Computed values

KNp₂S₄ [P2/m] | HSE06 | computed bandgap: 0.67 eV
Cd(NH₃)₂Br₂ [C2/m] | r2SCAN+rVV10 | ΔEf: -0.63 eV/atom; vs observed: Cd(NH3)2Br2 (phase not stated): formation enthalpy = -131.5 kcal/mol, or -0.5184 eV/atom (298 K)